Task: estimate the r²SCAN+rVV10 result for the reaction Al-N + NH3 → Al-NH2 + H-N of one molecule with one Al-N bond in glassy AlN (at one 1.9 Å bond picked as typical, with the attacked Al bonded to 4 N, and the leaving N to 4 Al at angles of 112°, 116° and 121° to the bond, with the molecule beside it, before it reacts) (remark: a learned potential made the glass; other bonds change too).
Answer: distance between the attacked Al and the leaving N 4.22 Å, distance between the attacked Al and the N of the molecule 1.84 Å, r(N_mol···H_transferred) 1.05 Å and N···H distance (leaving atom to transferred atom) 1.56 Å